Computed values

1. fluorinated α-Al2O3(0001), with 10.2 F per nm², ligand transfer F* + Si(CH3)3(NMe2) → NMe2* + SiF(CH3)3, which hands NMe2 to a top Al atom (originally bonded to 2 O and 2 F), 1.37 nm² cell: ωB97M-V//r2SCAN+rVV10 (remark: r2SCAN+rVV10 missed its lab check on barriers; the starting site has a lower form) intrinsic barrier from the adsorbed state 1.25 eV, transition-state energy vs. reactants at infinite separation -0.46 eV, barrier for the reverse step, starting from the adsorbed products 0.23 eV, effective activation energy E_a,eff (largest uphill climb from any state to a later one, desorption included) 1.39 eV
2. F interstitial in amorphous In-Zn-O (In:Zn = 2:1), charge -1, as a fluoride ion, with F bonded to Zn at 1.95 Å, In at 2.30 Å, Zn at 2.47 Å: r2SCAN meta-GGA (remark: a learned potential made the glass) harmonic frequency of the defect's highest localized mode with the host clamped 377 cm^-1, Bader charge q_Bader of that F -0.80 e
3. HF2⁻-induced splitting of the Zr–O bond in a water-solvated zirconium silicate cluster (Zr(OSiH3)2(OH)-OSiH3), 3 extra explicit H2O, [etchant] = 1 M, incoming ligand coordinates to the metal first: ωB97M-V/SMD//B3LYP-D4 (remark: this method missed its lab check; includes the metal's uptake of water; the metal may hold too few waters; forms with a further bridge, which can be much lower, were left out) free energy of the pre-reaction complex with respect to the isolated reactants at 25 °C -35.8 kJ mol⁻¹, free energy ΔG at 25 °C of the first activated complex, in which Zr-F forms as Zr-O breaks, taking the separated reactants as zero 11.2 kJ mol⁻¹, Gibbs energy change at 25 °C from the separated reactants to the first intermediate (bond uncleaved, metal bearing a new group other than water) -74.6 kJ mol⁻¹, Gibbs energy of the second transition state relative to the separated reactants, Zr–F forms and Zr–O breaks, 25 °C -33.9 kJ mol⁻¹, relative Gibbs energy ΔG of INT2 (bond uncleaved, incoming non-water group bound to the metal, 25 °C, separated reactants as zero) -101.5 kJ mol⁻¹, ΔG(separated reactants → H-transfer TS3) at 25 °C -63.2 kJ mol⁻¹
4. cubic indium oxide, Se-for-O substitution, charge +1, spin 1/2, about C1 symmetry, nucleus: In with 6 O at 2.11 to 2.27 Å, 4.48 Å from the atom with the most spin: PBEsol on HSE06 geometries (remark: this charge is never the stable one; rough, as it's sensitive to the k-mesh; the isotropic part lacks core polarization) ¹¹⁵In isotropic hyperfine constant 16.6 MHz, anisotropic ¹¹⁵In hyperfine interaction constant b (A∥ = a + 2b) 7.11 MHz
5. clean strained-Ge (001) surface (2×1, −3.0% in-plane strain), neutral Te atom on Ge's site, 1.20 nm² supercell: rev-vdW-DF2//r2SCAN+rVV10 (remark: r2SCAN+rVV10 missed its lab check; includes a rearrangement of the surface; may include the trapping of the dopant's carrier) surface-layer segregation energy, referenced to the ninth layer, negative if favourable -3.07 eV, E_seg(9→4), site below a dimer row, negative = favourable -1.20 eV
6. Ba-substituted polar orthorhombic ZrO2 with Ba on 6.25% of cation sites and 3.12% of the O sites vacant to compensate it, biaxially strained (-2%) (111) film, single Zr30Ba2O62 SQS, coherent polarization reversal, O-crossing path through Pbcm (cation planes traversed): DFT-LDA (remark: not checked against measurements) transition-state energy for polarization switching, relative to the initial polar state 98.2 meV per formula unit, energy of the polarization-reversed state with respect to the starting state, for a fixed dopant arrangement -5.5 meV per formula unit, ferroelectric polarization P_s along c, half of the total reversal 2P_s 57.0 μC/cm²
7. gallium arsenide in F-43m, cubic, ordered substitutional alloy with Si occupying 1/8 of the As sites, cell formula Ga8As7Si, SG F-43m, charge 0: r2SCAN meta-GGA (remark: good to about 1 Å³) (V_alloy − V_host) per Si atom -1.6 Å^3
8. amorphous SiC:H with a hydrogen content of 42 at.% (simulation cell Si40C44H60), reaction Si-Si + H2S → Si-SH + H-Si of one molecule with one Si-Si bond, one representative reaction site, Si(a)–Si(b) = 2.31 Å, attacked Si(a) bonded to 1 H, 2 C, 1 Si, leaving Si(b) bonded to 2 C, 2 Si, ∠Si(a)–Si(b)–X = 103°, 113°, 114°: r2SCAN on r2SCAN+rVV10 geometries (remark: barely checked against measurements; the glass is a bond-switching model; other bonds change too; probably about 0.2 eV too low, to judge by coupled cluster on molecules) ΔE‡ (relative to the separated gas molecule and glass) 2.83 eV, energy barrier relative to the most stable pre-reaction complex at the bond 2.21 eV
9. the reaction Zr(CH3)2Cp2* + H* → Zr(CH3)Cp2* + CH4* on Al-terminated D023-ZrAl3(110): optB88-vdW//rev-vdW-DF2 (remark: the same calculation in rev-vdW-DF2 missed its lab check; the barrier may be far too high, as the path may not begin at the reactant's lowest pose) reaction barrier referenced to the separately adsorbed reactants 0.78 eV
10. 4H-SiC(000-1), with one F on each top C atom, etch step (*Si)3CF + HF(g) → (*Si)2CHF + *SiF (HF breaking the C-Si back bond), 0.98 nm² cell: r2SCAN+rVV10 (remark: not checked against measurements; on the hexagonally stacked one of this polytype's two terraces) adsorption energy E_ads before reaction (negative = exothermic) -0.11 eV
11. a-Hf2Si2O5N2, reaction Hf-O + NH3 → Hf-NH2 + H-O of one molecule with one Hf-O bond, at one 2.33 Å bond picked as typical, with the attacked Hf bonded to 5 O and 2 N, and the leaving O to 1 Si and 2 Hf at angles of 87° and 108° to the bond, in the product: r2SCAN+rVV10 (remark: a learned potential made the glass; other bonds change too; the attacked bond doesn't fully break) net charge on the attacked Hf by Bader partitioning 2.55 e, Bader charge of the leaving oxygen -1.46 e, Bader charge of the nitrogen from the molecule -1.42 e, net Bader charge on the transferring H 0.66 e
12. NiCp2 adsorbed on bare TiN(100), non-dissociative adsorption, θ = 0.86 nm⁻²: r2SCAN+rVV10 (remark: this method missed its lab check; partly dissociated, with a bond stretched by over 18%; at best metastable, as a reacted form is lower in r2SCAN+rVV10) ΔE_ads (negative means binding) -1.95 eV